Simulation summary

Formula	Space group	System	Functional	Cell volume per atom [Å^3/atom]
CoAsO₄	C2/m	at 4 GPa	DFT (LDA)	9